DFT results

When TlCuO [I41/a] (temperature: 300) is calculated with Boltzmann equation in r²SCAN+U, the κ_l,avg (300 K, phonon BTE, r2SCAN+U) is 0.38 W/mK, the lattice thermal conductivity along the least conductive direction at 300 K (BTE, r2SCAN+U) is 0.37 W/mK, the lattice thermal conductivity anisotropy κ_max/κ_min at 300 K (r2SCAN+U, BTE) is 1.12, the mean phonon Γ/ω at 300 K (r2SCAN+U BTE) is 7.64 % and the relative contribution of phonon coherences to the lattice thermal conductivity at 300 K (BTE, r2SCAN+U) is 52.96 %.
When Ba₂OsIr₃B₄ [P4̄m2] is calculated with r²SCAN, the average volume per atom is 17.9 A^3/atom.
We ran r²SCAN on CaMg₃O₄ [Pm3̄m] (temperature: 300) and found that its largest principal value of the r2SCAN BTE lattice thermal conductivity tensor at 300 K is 13.06 W/mK, its average lattice thermal conductivity κ_L at 300 K without isotope scattering (Boltzmann transport equation, r2SCAN) is 13.19 W/mK, its four-phonon scattering fraction for heat-carrying modes at 300 K from the Boltzmann transport equation with r2SCAN is 15.0 %, its κ-weighted median phonon MFP (r2SCAN, BTE, 300 K) is 52.8 nm, its a-axis lattice thermal conductivity at 300 K (r2SCAN, phonon BTE) is 13.06 W/mK and its lattice thermal conductivity along the b axis at 300 K (BTE, r2SCAN) is 13.06 W/mK.
We ran HSE on CuScTe₂ [P3m1] and found that its calculated energy gap is 0.83 eV.
When Ca₂PO₃N [P2₁2₁2₁] (without spin polarization) is calculated with r²SCAN, the average volume per atom is 12.3 A^3/atom.
When NbMo₂Al [P4₁22] is calculated with r²SCAN, from the optical spectrum, the intraband plasma frequency is 2.29 eV.
We ran PBEsol+U on Ti₁₆O₃₁ [Amm2] (remark: without LO-TO splitting) and found that its maximum zone-center phonon frequency (no LO-TO splitting) is 1513 cm^-1.
When a Zr₃O₂(112̄3) slab [R3̄c] is calculated with r²SCAN, the E_vac − E_F is 3.40 eV.
When CoNi2Ga2Ge [Cmcm] is calculated with r²SCAN, the ρ_ph(300 K) along the best-conducting direction (r2SCAN, SOC-corrected where applicable) is 3.26 micro-ohm cm.
We ran Meep, on r²SCAN+U with the gap of HSE06 on monoclinic wolframite-type CuWO₄ [P2/c] and found that its extinction ratio of the wire grid at 365 nm is 1.5 dB and its transmission of the wire grid at 365 nm is 94 %.
When Na₂PdH₂ [I4/mmm] is calculated with r²SCAN+rVV10, the shear modulus is 21 GPa and the Young's modulus (Y) is 51 GPa.
When CdAlAsTe [R3m] (temperature: 300) is calculated with Boltzmann equation in PET-MAD, on a structure that the potential relaxed and DFT didn't, the wave-like tunneling fraction of κ_L at 300 K from the Boltzmann transport equation with a machine learning potential is 0.52 %, the four-phonon scattering fraction for heat-carrying phonons at 300 K (BTE, MLIP) is 17.9 %, the phonon mean free path at 50% cumulative lattice thermal conductivity at 300 K (BTE, machine-learning potential) is 54.1 nm, the phonon thermal conductivity along a at 300 K from the BTE with MLIP force constants is 11.30 W/mK, the κ_lat along the b axis at 300 K from the phonon Boltzmann equation with a machine-learned potential is 11.30 W/mK and the lattice contribution to the c-axis thermal conductivity at 300 K from Boltzmann transport theory with a machine learning potential (MLP) is 8.68 W/mK.
We ran Boltzmann equation in the hybrid HSE06 on CuBe₂BSe₄ [I4̄2m] (temperature: 300) and found that its HSE06 lattice thermal conductivity κ_lat at 300 K, averaged over x, y and z is 18.3 W/mK, its lattice thermal conductivity along the least conductive direction at 300 K (BTE, HSE06) is 18.08 W/mK, its lattice thermal conductivity anisotropy ratio κ_max/κ_min at 300 K (BTE, HSE06) is 1.04, its HSE06-BTE average phonon linewidth normalized by frequency at 300 K is 0.62 % and its off-diagonal fraction κ_OD/κ_L at 300 K from phonon Boltzmann transport at the HSE06 level is 0.62 %.
When Cs₅Ta₂Nb₃O₁₀F₁₀ [Pc] is calculated with r²SCAN, the average volume per atom is 16.9 A^3/atom.
We ran r²SCAN on BeP₂N₄ [P2₁/m] and found that its crystallographic density D_x is 3.21 g/cm^3, its energy above the lowest-energy combination of other phases is 158 meV atom⁻¹ and its cohesive energy E_c is 4.93 eV atom⁻¹.
When Zn₂TiO₄ [Imma] is calculated with r²SCANh, of the electrons alone, at long wavelengths, the birefringence Δn is 0.168 and the index of refraction is 2.142. Measurements on Zn2TiO4 (Fd-3m) find a refractive index of 2.17 (at 589 nm).